DFT results

1. BaAg$_2$SnS$_4$ (I222): SevenNet-0 (machine-learned potential) lowest optical phonon at the zone centre (negative if imaginary) 40.14 cm⁻¹
2. Cu3Au-type Pt$_3$Sn, (111)-plane biaxial strain: +1%: r2SCAN lowest optical phonon at the zone centre (negative if imaginary) 79.67 cm⁻¹
3. ordered In$_{0.2}$Ga$_{0.6}$Al$_{0.2}$As (R3m): B3LYP lowest optical phonon at the zone centre (negative if imaginary) 41.59 cm⁻¹
4. Cu3Au-type VIr$_3$, at p = 3 GPa: HSE12+SOC lowest optical phonon at the zone centre (negative if imaginary) 126.8 cm⁻¹
5. CeFeGe3 (I4mm), at 7.5 GPa: HSE06 lowest optical phonon at the zone centre (negative if imaginary) 117.8 cm⁻¹
6. Rh$_2$NiAl (P4/mmm): HSE06 lowest optical phonon at the zone centre (negative if imaginary) 141.5 cm⁻¹
7. AuZn5 (P-62m), at 2.5 GPa: r2SCAN lowest optical phonon at the zone centre (negative if imaginary) 91.47 cm⁻¹
8. TiNbSe$_4$ (P2/m), (001)-plane biaxial strain: +2%: r²SCAN+D3(BJ) lowest optical phonon at the zone centre (negative if imaginary) 96.71 cm⁻¹
9. 4Hb-TaS$_2$ (P6$_3$/mmc), ε$_{biax}$ = -2.25% in the (11-20) plane, all other strains zero: rVV10 lowest optical phonon at the zone centre (negative if imaginary) 23.18 cm⁻¹
10. KH$_4$WNS$_4$ (I-4): HSE06+D3 lowest optical phonon at the zone centre (negative if imaginary) 44.79 cm⁻¹
11. BaLaTi$_2$O$_5$ (P4/mmm): PBEsol lowest optical phonon at the zone centre (negative if imaginary) 94.30 cm⁻¹, resistivity from phonons at 300 K (in the basal plane) 25.16 μΩ cm, resistivity from phonons at 300 K (along c) 116.6 μΩ cm, electron-phonon coupling constant λ 0.358, electrons' mean free path at 300 K 7.056 nm
12. RbYLuF$_7$ (Amm2): PET-MAD-S 1.6+D3(BJ) (machine-learned potential) lowest optical phonon at the zone centre (negative if imaginary) 39.40 cm⁻¹